formula  space group  system  functional  remark  result  expt.
Cs2KScI6  Fm-3m  -  r2SCAN+rVV10  -  average volume per atom 46.0 Å³ per atom  -
monoclinic TlBiO2  #13  -  HSE06  -  average volume per atom 23.6 Å³ per atom  -
WOBr3  P21/c  -  r2SCAN  -  theoretical density 5.51 g/cm³; decomposition energy (negative if stable) -18 meV atom⁻¹; cohesive energy per atom 4.06 eV atom⁻¹  WOBr3 (phase not stated): density = 5.87 g/cm³
tetragonal CuTlGa3  #129  -  r2SCAN with the coupling to phonons  -  electronic heat capacity coefficient γ_el (r2SCAN functional) 8.91 mJ/(mol K²)  -
cubic NeRh4P12  #204  -  r2SCAN  -  bulk modulus B 162 GPa  -
cubic pyrochlore Sc2Ge2O7  -  -  G0W0 with the Bethe-Salpeter equation (from r2SCAN)  estimated for the indirect exciton, with the direct one at 5.67 eV  theoretical optical bandgap at the G0W0/BSE level 5.57 eV  -
tetragonal Ta4AlC5  #87  -  PBE  -  theoretical density 12.32 g/cm³; decomposition energy (negative if stable) 59 meV atom⁻¹; cohesive energy per atom 7.96 eV atom⁻¹; N(E_F) 0.22 per eV per atom  -
orthorhombic ordered Ba0.5Sr0.5Bi  #51  -  r2SCAN  -  average volume per atom 42.8 Å³ per atom  -
cubic Sr2RhHg  #225  wavelength: 633, thickness: 10  PBEsol  -  color coordinate b* 7; metric chroma (C*) 7; flat-surface solar absorptance 38 %; light transmittance τ_v of a layer of thickness 10 nm under daylight illumination 36 %; width of the photon-energy interval showing hyperbolic behaviour 0.00 eV; reflectance contrast between polarisations at 633 nm 0 points  -
trigonal ordered TlHg0.5Zn0.5S2  #156  -  r2SCAN+rVV10  -  theoretical density 7.01 g/cm³; decomposition energy (negative if stable) 61 meV atom⁻¹; cohesive energy per atom 2.84 eV atom⁻¹  -
monoclinic TlUVO6  #14  -  r2SCAN  -  average volume per atom 17.0 Å³ per atom  -
tetragonal Mg5InGa  #123  wavelength: 250, thickness: 10  PBEsol, for the best-conducting or the mean polarisation  above a zero of ε1 at 0.82 eV that is too damped to count  lowest plasmon energy ħω_p (highest-conductivity or averaged polarization) 11.36 eV  -